DFT results

The Si<sub>Ga</sub>-N<sub>O</sub> associate in monoclinic indium gallium zinc oxide (InGaZnO<sub>4</sub>) in P2/m (cation-ordered structure, O site coordinated by 2 Ga + 2 Zn (mean distance 2.03 Å), total magnetic moment 1 μB for q = +3 and 0 μB for q = +2) was studied in DFT (r2SCAN) (remark: the pair isn't bound at some charges; one charge would lose its carrier to a band; from an extrapolated curve; such values missed their lab check), where its reorganization energy in charge state +3, from the optimized geometry of charge state +2 equals 1.09 eV and its S<sub>HR</sub> in charge state +3, from the geometry of charge state +2 equals 33. Ce on Sn's site in Zn2SnO4 in P4122 (in the growth that favours it most, with chemical potentials relative to the elements of -5.6 eV for Ce and -0.04 eV for Sn) was studied in r2SCAN with HSE06 band edges (remark: not checked against measurements), where its formation energy at the VBM for charge state 0 equals 1.71 eV and its E<sub>form</sub> (E<sub>F</sub> at midgap) equals 1.71 eV.